Calculated properties

free-standing 5-cation-layer film of hexagonal P-3m1 La2O3 with (10-10) faces, pristine surface, indexed using lattice parameters 3.9, 3.9 and 6.1 Å; r2SCAN+rVV10 (remark: the same calculation in HSE06 missed its lab check; the k-mesh can miss a band edge); ionisation energy (from the bulk band edge, face with the higher vacuum level) 5.68 eV; ionisation energy (from the bulk band edge, face with the lower vacuum level) 5.65 eV
antipolar o-Hf0.5Zr0.5O2 (100) film (Pbca, freestanding, 6 cation layers thick), 2 HF adsorbed on each side of the slab per 27 Å² cell, Hf and Zr on alternating planes, indexed to a 10.0 × 5.2 × 5.1 Å bulk cell; r2SCAN+rVV10 (remark: not checked against measurements; sensitive to the arrangement of H; the k-mesh can miss a band edge); ionisation energy (mean of both faces) 8.07 eV; electron affinity (mean of both faces) 3.46 eV; computed band gap (counting any surface states) 4.61 eV
unsupported ultrathin film of rutile-phase SnO2 (P42/mnm) consisting of 3 cation planes parallel to (101), without adsorbed species; one-shot HSE06 on r2SCAN+rVV10 orbitals and geometries (remark: not checked against measurements; the k-mesh can miss a band edge); ionisation energy (mean of both faces) 8.34 eV; electron affinity (mean of both faces) 6.05 eV; computed band gap (counting any surface states) 2.30 eV
isolated slab with 6 metal-atom layers built from bulk Fm-3m ZrO2 in the (100) orientation, surface loading of 2 H2O for every 26 Å² of each face; HSE06 on r2SCAN+rVV10 geometries (remark: not checked against measurements; the film left that phase as it relaxed, and what it became depends on the search; sensitive to the arrangement of H; the k-mesh can miss a band edge); ionisation energy (face with the higher vacuum level) 6.68 eV; ionisation energy (face with the lower vacuum level) 6.64 eV; electron affinity (face with the higher vacuum level) 1.04 eV; electron affinity (face with the lower vacuum level) 1.00 eV; computed band gap (counting any surface states) 5.64 eV
isolated slab with 8 metal-atom layers built from bulk P42/nmc HfO2 in the (101) orientation, Miller indices refer to a 3.6 × 3.6 × 5.2 Å cell, 4 O per 45 Å² cell on each surface replaced by 2 F each; r2SCAN+rVV10 (remark: the same calculation in HSE06 missed its lab check; it may have no barrier to the lower form; only metastable; the k-mesh can miss a band edge); ionisation energy (from the bulk band edge, face with the higher vacuum level) 10.00 eV; ionisation energy (from the bulk band edge, face with the lower vacuum level) 9.96 eV
isolated slab with 6 metal-atom layers built from bulk P42/nmc ZrO2 in the (101) orientation, indexed on a 3.6 × 3.6 × 5.2 Å cell, with 2 H2O taken up on each face, doped with 1 Ge for Zr per 45 Å² cell, dopants in the outermost cation layer; r2SCAN+rVV10 (remark: not checked against measurements; sensitive to the arrangement of H; the k-mesh can miss a band edge); ionisation energy (face near the dopants) 7.15 eV; ionisation energy (far face) 6.81 eV; electron affinity (face near the dopants) 2.60 eV; electron affinity (far face) 2.25 eV; computed band gap (counting any surface states) 4.55 eV
free-standing (010) slab of polar orthorhombic (Pca21) ZrO2 with 6 cation layers, spontaneous polarization along c, 2×1 cell, bare surfaces, co-doped with 1 Al (on Zr) and 1 H (interstitial) per 54 Å², dopants in the subsurface (second) cation plane; r2SCAN+rVV10 (remark: not checked against measurements; the k-mesh can miss a band edge); ionisation energy (face near the dopants) 7.84 eV; ionisation energy (far face) 8.01 eV; electron affinity (face near the dopants) 4.16 eV; electron affinity (far face) 4.33 eV; computed band gap (counting any surface states) 3.68 eV
a free-standing (0001) film of 7 cation layers cut from wurtzite (P63mc) ZnO, 2×2 cell, with 2 × (OH⁻ added on the positive face and H⁺ added on the negative face), doped with 1 Be for Zn per 36 Å² cell, dopants in the middle layers; r2SCAN+rVV10 (remark: not checked against measurements; sensitive to the arrangement of H; the k-mesh can miss a band edge); ionisation energy (polarization's positive face) 4.27 eV; ionisation energy (polarization's negative face) 4.49 eV; electron affinity (polarization's positive face) 3.12 eV; electron affinity (polarization's negative face) 3.34 eV; computed band gap (counting any surface states) 1.14 eV
a free-standing (110) film of 4 cation layers cut from α-PbO2-type (Pbcn) TiO2, indexed on a 4.5 × 5.5 × 4.9 Å cell, with 3 H2O taken up on each face per 35 Å² cell; r2SCAN+rVV10 (remark: not checked against measurements; some molecules are loosely bound and turn easily; sensitive to the arrangement of H; the k-mesh can miss a band edge); ionisation energy (face with the higher vacuum level) 7.33 eV; ionisation energy (face with the lower vacuum level) 6.93 eV; electron affinity (face with the higher vacuum level) 4.13 eV; electron affinity (face with the lower vacuum level) 3.73 eV; computed band gap (counting any surface states) 3.20 eV
free-standing (111) slab of polar orthorhombic (Pca21) ZrO2 with 6 cation layers, polar axis: c, cell: 1x2 (92 Å²), adsorbates per cell: 2 each of OH⁻ (positive face) and H⁺ (negative face), dopants per cell: 2 La on Zr sites (middle layers), O vacancies per cell: 1; one-shot HSE06 on r2SCAN+rVV10 orbitals and geometries (remark: not checked against measurements; sensitive to the arrangement of H; the k-mesh can miss a band edge); ionisation energy (polarization's positive face) 6.52 eV; ionisation energy (polarization's negative face) 7.05 eV; electron affinity (polarization's positive face) 1.62 eV; electron affinity (polarization's negative face) 2.15 eV; computed band gap (counting any surface states) 4.90 eV
a free-standing (001) film of 4 cation layers cut from θ (C2/m) Al2O3, indexed on a 11.8 × 2.9 × 5.6 Å cell, bare; one-shot HSE06 on r2SCAN+rVV10 orbitals and geometries (remark: not checked against measurements; it may have no barrier to the lower form; only metastable; the k-mesh can miss a band edge); ionisation energy (face with the higher vacuum level) 9.49 eV; ionisation energy (face with the lower vacuum level) 7.11 eV; electron affinity (face with the higher vacuum level) 5.51 eV; electron affinity (face with the lower vacuum level) 3.13 eV; computed band gap (counting any surface states) 3.98 eV
free-standing (001) slab of polar orthorhombic (Pca21) Hf0.5Zr0.5O2 with 6 cation layers, P along c, Hf/Zr alternating planes, 1×2, +P face capped with 2 OH⁻ and −P face with 2 H⁺, 2×Nd_Hf and 1×V_O per 53 Å² cell, dopants in the centre layers; one-shot HSE06 on r2SCAN+rVV10 orbitals and geometries (remark: not checked against measurements; the doped film is only metastable; sensitive to the arrangement of H; the k-mesh can miss a band edge; 4f levels left out); ionisation energy (polarization's positive face) 7.55 eV; ionisation energy (polarization's negative face) 7.75 eV; electron affinity (polarization's positive face) 2.21 eV; electron affinity (polarization's negative face) 2.42 eV; computed band gap (counting any surface states) 5.34 eV
vacuum-separated HfO2 (-111) slab containing 6 cation layers and constructed from the monoclinic structure (space group P21/c), with 2 H2O taken up on each face, doped with 1 Si for Hf per 44 Å² cell, dopants in the middle layers; r2SCAN+rVV10 (remark: not checked against measurements; sensitive to the arrangement of H; the k-mesh can miss a band edge); ionisation energy (face with the higher vacuum level) 6.42 eV; ionisation energy (face with the lower vacuum level) 6.36 eV; electron affinity (face with the higher vacuum level) 1.82 eV; electron affinity (face with the lower vacuum level) 1.76 eV; computed band gap (counting any surface states) 4.60 eV
unsupported ultrathin film of rutile-phase TiO2 (P42/mnm) consisting of 6 cation planes parallel to (110), 2 La_Ti and 1 V_O in a bare 2×1 cell of 38 Å², dopants in the first subsurface cation layer; r2SCAN+rVV10 (remark: not checked against measurements; the k-mesh can miss a band edge); ionisation energy (face near the dopants) 7.73 eV; ionisation energy (far face) 7.70 eV; electron affinity (face near the dopants) 5.30 eV; electron affinity (far face) 5.28 eV; computed band gap (counting any surface states) 2.43 eV
a free-standing (101) film of 6 cation layers cut from tetragonal (P42/nmc) ZrO2, indexed on a 3.6 × 3.6 × 5.2 Å cell, bare, doped with 1 Ca for Zr and 1 O vacancy per 45 Å² cell, dopants in the outermost cation layer; r2SCAN+rVV10 (remark: not checked against measurements; the k-mesh can miss a band edge); ionisation energy (face near the dopants) 6.46 eV; ionisation energy (far face) 6.99 eV; electron affinity (face near the dopants) 2.35 eV; electron affinity (far face) 2.89 eV; computed band gap (counting any surface states) 4.10 eV